DFT results

CsTlPuSe3 (P21/m)
functional: r²SCAN+rVV10
hole mass along the b-axis: 2.4 m_0
hole effective mass at 13° from the a* axis: 4.7 m_0
hole effective mass at 13° from the c axis: 7.0 m_0

RbGaUBr6 (P-31c)
functional: r²SCAN+U
effective hole mass parallel to the ab plane: 3.5 m_0